CCSD(T)//ωB97X-D3(BJ) run on reaction BrF5(g) → BrF4(g) + F(g) (remark: not checked against measurements) finished: BDE at 0 K = 2.52 eV